Computed values

Formula	System	Functional	Remark	Result
ABC-type thermal Ru ALD on Ru(10-15) (A = Ru(C6H6)(chd), B = O2, C = H2)	doses: 10 Pa for 2 s then 100 Pa for 10 s then 100 Pa for 10 s, with 5 s purges, chd: 1,3-cyclohexadiene	a mean-field microkinetic model on optB88-vdW//rev-vdW-DF2 (worse than guessing on published processes)	this model missed its lab check; every site acts as a step edge in the model; the precursor already loosens a ligand as it lands; the model has no sink for the precursor's carbon, so any that stays limits growth; self-limited growth; growth that counts as self-limited may still rise with the dose	net Ru growth per cycle (300 °C) 14 atoms/nm²; net Ru growth per cycle (400 °C) 29 atoms/nm²
thermal ALD of RuSi on Ru/Si-terminated CsCl-type RuSi(110) from RuCp2, then SiH4, then H2	doses: 10 Pa for 2 s then 100 Pa for 10 s then 100 Pa for 10 s, with 5 s purges	a mean-field microkinetic model on rev-vdW-DF2 (worse than guessing on published processes)	this model missed its lab check; growth from the precursor alone may be false; the model has no sink for the precursor's carbon, so any that stays limits growth; self-limited growth, off the film's composition	net Ru growth per cycle (400 °C) 1.4 atoms/nm²; net Si growth per cycle (400 °C) 2.2 atoms/nm²